Computed values

Co at the Σ9 (114)[1-10] symmetric tilt grain boundary in fcc Cu (substituting for Cu, 3.69 solute atoms per nm²) was studied in LDA + Landauer transport (remark: the same calculation in r2SCAN missed its lab check on pure metals' clean boundaries; a lower structure may exist; the solute hardly binds there; the solute's site lies off the boundary plane; the functionals differ widely on the added resistance; what a magnetic solute adds depends strongly on the functional; may not be converged), where its spin-up specific resistance equals 0.278 fΩ m² and its spin-down resistance-area product equals 1.00 fΩ m².